Computed values

Formula & Symmetry & System & Method & Maximum atom-resolved spin moment [μ_B] \\
\hline
AlCrS3 & Cmc21 & cell parameters taken from CrAlSe3 & HLE17 & 3.501 \\